DFT results

| crystal | symmetry | case | functional | onset of strong absorption (10 per μm) [eV] | reflectance at 589 nm [%] | refractive index at 589 nm | extinction coefficient at 589 nm | refractive index at 193 nm | extinction coefficient at 193 nm | observed |
|---|---|---|---|---|---|---|---|---|---|---|
| Nb2Os3Sn2 | R3m | - | DFT-r2SCAN | 1.410 | 55.53 | 5.834 | 2.403 | 1.522 | 2.524 | - |
| In2Al4PSb5 | P3m1 | on the lattice of In2Ga4PSb5 | DFT-HSE06 | 2.556 | 33.62 | 3.749 | 0.196 | 1.027 | 2.492 | - |
| Y2ScAlO6 | R-3 | - | DFT-PBEsol | 5.198 | 14.25 | 2.213 | 0.000 | 2.820 | 0.998 | - |
| orthorhombic Lu1 N1 O2 Zr1 | Imma, No. 74 | - | DFT-r2SCAN | 2.993 | 21.38 | 2.718 | 0.070 | 2.321 | 1.091 | - |
| trigonal Cd1 Hg1 Mg2 Te4 | P3m1, No. 156 | - | M08-SO | 3.067 | 17.69 | 2.452 | 0.000 | 2.637 | 1.258 | - |
| tetragonal CaWO4 | - | sheared by +6.75% between the [110] and [001] axes | EV93 | 4.660 | 13.40 | 2.155 | 0.000 | 1.977 | 0.690 | unstrained CaWO4 (scheelite, I41/a): refractive index = 1.93 (single crystal, at 589 nm, mean of the principal indices) |
| monoclinic S3 Sn1 | P2_1/m, No. 11 | under 1.5 GPa pressure | DFT-HSE06 | 1.236 | 41.63 | 3.532 | 1.915 | 1.846 | 1.771 | - |
| tetragonal Al1 Cu1 Ga4 Te8 | P-42m, No. 111 | +1.5% axial strain in the [001] direction | Hartree-Fock | 6.396 | 14.51 | 2.231 | 0.000 | 3.054 | 0.174 | - |